[ωB97M-V/SMD//B3LYP-D4 with no outer waters] [YCl(H₂O)₇]2+ (solvent: water), spin singlet, dodecahedral coordination: IAO charge on Y = 1.37 e, IAO partial charge on coordinated Cl = -0.60 e, average IAO charge per water ligand = 0.17 e, IAO charge on the most positive H = 0.437 e